Compound & Space group & Case & Theory & Remark & Formation energy from the elements [eV atom⁻¹] & observed \\
\hline
RuSe$_2$ & C2/m & - & rMS-RPBEl & doubtful: it includes the strain energy of another functional's geometry & -0.25 & RuSe2 (pyrite type, Pa-3): formation enthalpy -161.5 kJ/mol (298 K) \\
Pb2CN2BrCl & Cm & - & GGA-PBEsol & - & -0.48 & - \\
BaRuZnP & P4/nmm & - & BEEF-vdW & doubtful: it includes the strain energy of another functional's geometry & -0.65 & - \\
ordered HfS$_{0.2}$Se$_{1.8}$ & Cm & atomically thin sheet, 1-layer-thick film & rev-vdW-DF2 & - & -1.30 & - \\
Pt8SeS7 & P1 & - & SCAN & doubtful: it includes the strain energy of another functional's geometry & -0.52 & - \\
PbSe & P6$_3$/mmc & - & r2SCAN meta-GGA & - & -0.63 & PbSe (Fm-3m): formation enthalpy -25.1 kcal/mol (298 K, hot-zone calorimetry) \\
K$_3$Li$_2$Na$_2$RbTe$_4$ & Fmm2 & - & WC & doubtful: it includes the strain energy of another functional's geometry & -1.01 & - \\
Pt$_5$S$_4$ & P2$_1$/c & - & HSE06 hybrid DFT & doubtful: it includes the strain energy of another functional's geometry & -0.44 & - \\
As$_2$MgZr$_2$ & P4/mbm & - & SG4 & doubtful: it includes the strain energy of another functional's geometry & -0.91 & - \\
lanarkite (O$_5$Pb$_2$S) & - & - & MACE-MPA-0 (machine-learned potential) & - & -1.57 & formation enthalpy -1182 kJ/mol (lanarkite, 298 K) \\
Co$_3$Zn & P4/mmm & - & PET-OMat-S (machine-learned potential) & - & 0.01 & - \\
ordered AlAs$_{0.5}$Sb$_{0.5}$ & P3m1 & - & HSE06 hybrid DFT & - & -0.41 & - \\
HfMoN$_4$Ti$_2$ & P$\bar{3}$m1 & - & PET-OMAD-S (machine-learned potential) & - & -1.37 & - \\
AlTi$_5$Zn$_4$ & P4/mmm & - & DFT-LDA & doubtful: it includes the strain energy of another functional's geometry & -0.26 & - \\
Co$_4$RhTi$_5$ & P4/mmm & - & SevenNet-l3i5 (machine-learned potential) & - & -0.52 & - \\
Al$_2$CTa$_3$ & P4$_1$32 & - & PET-OMAD-S (machine-learned potential) & - & -0.49 & - \\
C$_4$Ge$_4$Si$_5$Sn$_3$ & Cm & - & GGA-PBEsol & - & 0.29 & - \\
Hf3TiV2Si4Ge2 & Pmm2 & - & TM & doubtful: the cell isn't fully relaxed & -0.49 & - \\
GeNi$_2$S$_4$ & Fd$\bar{3}$m & - & r2SCAN+rVV10 & - & -0.41 & - \\
In$_3$IrLa$_3$Sn$_2$ & P$\bar{6}$2m & - & HSE06 hybrid DFT & - & -0.83 & - \\
GaLa$_2$Se$_4$Y$_3$ & Cm & - & r2SCAN meta-GGA & doubtful: it includes the strain energy of another functional's geometry & -1.87 & - \\
Al$_3$Cr$_2$ & P4$_1$32 & - & SevenNet-0 (machine-learned potential) & - & -0.17 & Cr0.4Al0.6 (alloy): formation enthalpy -3.6 kcal/mol \\
As$_2$CaRhRu & I$\bar{4}$m2 & - & PET-OMAD-S (machine-learned potential) & doubtful: it relaxed to a cell whose proportions differ from the given one's by over 8% & -0.72 & - \\
CaOF & C2/m & - & r2SCAN meta-GGA & - & -3.20 & - \\